Simulation summary

decomposition of surface-bound CHNH to surface-bound CNH and hydrogen adatom on Ru(0001)
functional: rev-vdW-DF2
TS C···H distance (bond cleavage): 1.48 Å
modulus of the imaginary harmonic frequency of the transition structure on a rigid slab: 713 1/cm
net QTAIM charge on the adsorbate in the transition state: -0.57 e
ΔZPE‡ (forward): -0.17 eV

elementary step CH₃C(CH)N* + O* → CH₃C(C)N* + OH* on Mo(321)
functional: rev-vdW-DF2
TS C···H distance (bond cleavage): 1.52 Å
hydrogen-oxygen distance in the activated complex (bond being formed): 1.18 Å
modulus of the imaginary harmonic frequency of the transition structure on a rigid slab: 1310 1/cm
net QTAIM charge on the adsorbate in the transition state: -2.34 e
ΔZPE‡ (forward): -0.15 eV